DFT results

Calculations on Ba6Au2Al (Fmmm) with PET-OMAD-S (machine-learned potential) yield a heat of formation of -0.30 eV/atom.
With HSE06, we obtain for orthorhombic CuAgCa₄N₂ (Amm2) (remark: doubtful: it includes the strain energy of another functional's geometry) a heat of formation of -0.53 eV/atom.
Calculations on a freestanding sheet of monoclinic BiSc₂SbTe₆ (Pm) (layer number N = 1) with SevenNet-0+D3(BJ) (machine-learned potential) yield a heat of formation of -0.63 eV/atom.
With PET-OMat-S (machine-learned potential), we obtain for trigonal PtRh₂Mn₃ (P3̄m1) a heat of formation of -0.28 eV/atom.
With rev-vdW-DF2, we obtain for Ta6TeS3 (Amm2) a heat of formation of -0.60 eV/atom.
Calculations on monoclinic Al₂Cu₂STe₃ (C2) with HSE06 yield a heat of formation of -0.60 eV/atom.
With PBEsol, we obtain for monoclinic SnRh₂YMgSi (C2/m) a heat of formation of -0.81 eV/atom.
With optB86b-vdW, we obtain for tetragonal Sn₄Au (I4₁/a) (remark: doubtful: it includes the strain energy of another functional's geometry) a heat of formation of -0.08 eV/atom. When Sn4Au (η, Aea2) is measured, the formation enthalpy is -38.7 kJ/mol (273 K).
With HSE06, we obtain for triclinic Zn₄Mg₂S₅Se (P1) a heat of formation of -1.12 eV/atom.
Calculations on triclinic MgGeF₄ (P1) with rVV10 yield a heat of formation of -2.92 eV/atom.
With OFR2, we obtain for tetragonal ZnHgSe₂ (I4̄2d) a heat of formation of -0.48 eV/atom.
Calculations on hexagonal Ag₃Pt₂Sc₃ (P6̄2m) with AM05 (remark: doubtful: it includes the strain energy of another functional's geometry) yield a heat of formation of -0.67 eV/atom.
Calculations on tetragonal Ti₃ZrLa₄Si₄ (I4̄2m) with PET-OMAD-S (machine-learned potential) yield a heat of formation of -0.58 eV/atom.
Calculations on Cs2Hg2Br2I3Cl (Pm) with SevenNet-0 (machine-learned potential) (remark: doubtful: it relaxed to a cell whose proportions differ from the given one's by over 8%) yield a heat of formation of -1.09 eV/atom.
Calculations on U3Si (I4/mcm) with PET-OMat-S (machine-learned potential) yield a heat of formation of -0.26 eV/atom. As measured, U3Si (I4/mcm) has a formation enthalpy of -22 kcal/mol (298 K).
With HSE06, we obtain for Ti2ZrMoC4 (R3m) (remark: doubtful: it includes the strain energy of another functional's geometry) a heat of formation of -0.74 eV/atom.
With PBEsol, we obtain for tetragonal NiCr₄V₅ (P4/mmm) a heat of formation of -0.09 eV/atom.
Calculations on monoclinic Mo₈Ti (C2/m) with r2SCAN yield a heat of formation of -0.09 eV/atom.
With r2SCAN+D3(BJ), we obtain for rhombohedral AlPSe₃ (R3) a heat of formation of -0.46 eV/atom.
With HSE06, we obtain for CaTi2In4 (I4/mmm) a heat of formation of -0.28 eV/atom.
With PBEsol, we obtain for rhombohedral BiInRb₂Cl₆ (R3) a heat of formation of -1.41 eV/atom.
With PBEsol, we obtain for orthorhombic TaBa₂RbO₅ (Immm) a heat of formation of -2.78 eV/atom.
Calculations on KS (P-62m) with PBEsol yield a heat of formation of -0.96 eV/atom. Experimentally, it has a formation enthalpy of -432.2 kJ/mol for K2S2 (298 K).
With r2SCAN+SOC, we obtain for rhombohedral Nb₂TaC₂ (R3̄m) a heat of formation of -0.70 eV/atom.
With r2SCAN, we obtain for tetragonal Cu₈GdYb₃ (P4̄m2) a heat of formation of -0.23 eV/atom.
Calculations on Pd3Au2In2Sn (R3m) with HSE06 (remark: doubtful: it includes the strain energy of another functional's geometry) yield a heat of formation of -0.39 eV/atom.
Calculations on tetragonal RuW₄V₅ (P4/mmm) with HSE06 (remark: doubtful: it includes the strain energy of another functional's geometry) yield a heat of formation of -0.20 eV/atom.
With PBEsol+D3(BJ), we obtain for orthorhombic In₂Al₃P₃Sb₂ (Imm2) (remark: doubtful: it includes the strain energy of another functional's geometry) a heat of formation of -0.19 eV/atom.
Calculations on monoclinic Zr₃Hf₂Se₇Te₃ (Cm) with rVV10 yield a heat of formation of -1.14 eV/atom.
With vdW-DF-C09, we obtain for Ta6CN5 (Amm2) (remark: doubtful: it includes the strain energy of another functional's geometry) a heat of formation of -1.45 eV/atom.
With r2SCAN, we obtain for orthorhombic Mn₃B₄ (Immm) (remark: doubtful) a heat of formation of -0.41 eV/atom. In the lab, it shows a formation enthalpy of -236.4 kJ/mol (orthorhombic, 298 K).
Calculations on InGaLu2O6 (C2/m) with r2SCAN yield a heat of formation of -2.87 eV/atom.